Simulation summary

| crystal | symmetry | functional | plasma energy ħω_p [eV] | vF,rms [×10⁵ m/s] | product of electrical resistivity ρ and carrier mean free path λ [×10⁻¹⁶ Ω m²] | minimum plasma frequency [eV] | maximum plasma frequency [eV] | ρ × λ (best axis) [×10⁻¹⁶ Ω m²] |
|---|---|---|---|---|---|---|---|---|
| orthorhombic intermetallic Ba₆Ag₅Zn | Cmmm | DFT-r2SCAN | 3.54 | 4.08 | 17.2 | 3.37 | 3.75 | 15.7 |
| Y2CSb | P63/mmc | DFT-r2SCAN | 4.42 | 7.61 | 21.2 | 0.76 | 5.38 | 14.4 |
| tetragonal intermetallic Y₂Ir₃CuGa₄ | P4̄m2 | DFT-r2SCAN | 4.27 | 4.84 | 13.8 | 2.77 | 4.84 | 11.0 |
| Rh5SnP | P4/mmm | DFT-r2SCAN | 4.23 | 3.75 | 11.3 | 4.10 | 4.29 | 10.8 |
| orthorhombic GeTe₂ | Ibam | r2SCAN+rVV10 | 1.04 | 3.39 | 178 | 0.97 | 1.11 | 169 |
| monoclinic SrV₇O₁₂ (strontium vanadium oxide) | C2/m | r2SCAN+U | 0.78 | 1.23 | 111 | 0.38 | 1.12 | 60.9 |
| Ta4ZnB | P4/mcc | DFT-r2SCAN | 3.38 | 3.73 | 17.4 | 2.67 | 4.47 | 10.9 |
| monoclinic intermetallic Nb₄Mn₂In₅ | P2/m | DFT-r2SCAN | 2.19 | 2.94 | 31.7 | 1.16 | 2.93 | 18.6 |
| tetragonal intermetallic CaAu₅Zn | I4̄m2 | DFT-r2SCAN | 5.05 | 7.80 | 16.1 | 4.65 | 5.23 | 15.6 |
| tetragonal HgInBr (mercury indium bromide) | P4/nmm | r2SCAN+rVV10 | 2.94 | 9.77 | 59.2 | 0.39 | 3.59 | 39.9 |
| orthorhombic intermetallic Ba₃Cu₃Zn₈ | Immm | DFT-r2SCAN | 3.87 | 5.03 | 18.3 | 2.82 | 4.65 | 14.3 |
| tetragonal intermetallic MgTiPd₁₄ | P4/mmm | DFT-r2SCAN | 4.11 | 3.39 | 11.9 | 3.69 | 4.31 | 11.1 |